Calculated properties

As in place of Si at the interface of SiO2 on Si(111), graded model, 1.95×10¹⁴ per cm² / DFT (r2SCAN) (remark: a nearly equal site gives another shift; energies inside the oxide are probably several eV too high; an idealized interface; this method failed its lab check) / relative energy when substituting for Si in the bulk-like region of Si (main interface site = 0) 0.01 eV / energy change on moving the solute from the main interface site to a substitutional site in the 6th Si atomic layer 0.05 eV / ΔE (substituting for Si in Si atomic layer 3, relative to the main interface site) 0.01 eV / energy change on moving the impurity from the main interface site to a substitutional site in the first silicon atomic layer 1.48 eV / dopant energy on the Si lattice site in the second Si atomic layer from the interface, relative to the primary interface site 0.00 eV / ΔE (substituting for Si in bulk SiO$_{2}$, relative to the main interface site) 6.21 eV
In in place of Si at the interface of Al(001) on Si(001), 1.69×10¹⁴ per cm² / DFT (r2SCAN) (remark: another sort of site lies lower; the contact is strongly strained; a lone dopant may differ; an idealized interface; this method failed its lab check) / relative energy when substituting for Al in the bulk-like region of Al (main interface site = 0) 0.60 eV
substitutional Ge on the Ga site at the Pt(001)/GaN(0001) interface, 1.42×10¹⁴ per cm² / hybrid DFT (HSE06) (remark: a lone dopant may differ; an idealized interface; the same calculation in r2SCAN failed its lab check on Si and Ge) / ΔE (substituting for Ga in bulk GaN, relative to the main interface site) 1.82 eV / relative energy ΔE at the substitutional Ga site in the third atomic layer of GaN (main interface site taken as zero) 0.38 eV / energy on the Ga site in the first atomic layer of GaN relative to the main interface site 0.00 eV
C_Si substitutional impurity at the CoSi$_{2}$(001)∥Si(001) interface, half-monolayer Co structure, 1.69×10¹⁴ per cm² / DFT (r2SCAN) (remark: another sort of site lies lower; the contact is strongly strained; a lone dopant may differ; an idealized interface; this method failed its lab check) / ΔE (substituting for Co in bulk CoSi$_{2}$, relative to the main interface site) 0.78 eV / ΔE (substituting for Si in bulk CoSi$_{2}$, relative to the main interface site) 2.44 eV
Ti substituting for Ni at the type-B NiSi$_{2}$(111)/Si(111) interface, 1.95×10¹⁴ per cm² / DFT (r2SCAN) (remark: another sort of site lies lower; an idealized interface; this method failed its lab check) / energy difference, interstitial in the Si interior minus principal interface site 0.71 eV / solute energy relative to the main interface site (substituted for Ni, second atomic layer on the NiSi$_{2}$ side) 0.00 eV / relative energy ΔE at the substitutional Si site in the third atomic layer of NiSi$_{2}$ (main interface site taken as zero) -1.28 eV / ΔE (substituting for Ni in bulk NiSi$_{2}$, relative to the main interface site) 0.18 eV / ΔE (substituting for Si in bulk NiSi$_{2}$, relative to the main interface site) -1.39 eV
substitutional Bi on the Si site at the type-B NiSi$_{2}$/Si(111) interface, 1.95×10¹⁴ per cm² / DFT (r2SCAN) (remark: a nearly equal site gives another shift; an idealized interface; this method failed its lab check) / relative energy when substituting for Si in the bulk-like region of Si (main interface site = 0) 0.59 eV / energy change on moving the solute from the main interface site to a substitutional site in the 6th Si atomic layer 0.50 eV / ΔE (substituting for Si in Si atomic layer 3, relative to the main interface site) 0.30 eV / dopant energy on the Si lattice site in the second Si atomic layer from the interface, relative to the primary interface site 0.15 eV / energy change on moving the impurity from the main interface site to a substitutional site in the first silicon atomic layer 0.08 eV / energy on the Si site in the first atomic layer of NiSi$_{2}$ relative to the main interface site 0.00 eV
Sn substituting for Ge or Si at the NiSi$_{0.5}$Ge$_{0.5}$(010)/Si$_{0.5}$Ge$_{0.5}$(001) interface, 1.62×10¹⁴ per cm² / DFT (r2SCAN) (remark: an idealized interface; this method failed its lab check) / ΔE (substituting for Ge in bulk Si$_{0.5}$Ge$_{0.5}$, relative to the main interface site) 0.38 eV / ΔE (substituting for Si in bulk Si$_{0.5}$Ge$_{0.5}$, relative to the main interface site) 0.37 eV / energy at the Si site in the seventh atomic layer of Si$_{0.5}$Ge$_{0.5}$ relative to the main interface site 0.37 eV / relative energy ΔE at the substitutional Ge site in the third atomic layer of Si$_{0.5}$Ge$_{0.5}$ (main interface site taken as zero) 0.30 eV / solute energy relative to the main interface site (substituted for Ge, second atomic layer on the Si$_{0.5}$Ge$_{0.5}$ side) 0.22 eV / energy on the Si site in the first atomic layer of Si$_{0.5}$Ge$_{0.5}$ relative to the main interface site 0.17 eV
interstitial H at the Pt(311)/GaN(10$\bar{1}$0) interface, 2.02×10¹⁴ per cm² / hybrid DFT (HSE06) (remark: the contact is strongly strained; a lone dopant may differ; an idealized interface; the same calculation in r2SCAN failed its lab check on Si and Ge) / energy difference, bulk interstitial in GaN minus principal interface site 3.44 eV / energy of the interstitial configuration at the interface, measured from the primary interface site 0.00 eV / energy difference, interstitial in the Pt interior minus principal interface site 1.65 eV